When Sr2Ga in C2/m is calculated with DFT (r2SCAN), the DOS at EF is 0.53 per eV per atom and the γ_band is 3.72 mJ/(mol K²).
We ran r2SCAN+rVV10 with HSE06 band edges on Na on the K site in K6Na3GaSb4 in P6_3/mmc (at the allowed chemical potentials that minimize its formation energy) (remark: further charges may be stable) and found that its energy of formation for net charge -2 with the electron chemical potential at the VBM is 3.14 eV.
When CsHg3F9 in P6/mmm is calculated with DFT (r2SCAN), the electric field gradient (EFG) Vzz at mercury nuclei is -5.88 ×10²¹ V/m² and the asymmetry parameter of the electric field gradient at Hg is 0.93.
We ran r2SCAN+SOC on electron transport in bismuth metasilicate in C2/c and found that its (S²σ/τ)_max at T = 600 K is 10 ×10¹⁰ W/(m K² s) and its (S²σ/τ)_max at T = 900 K is 11 ×10¹⁰ W/(m K² s).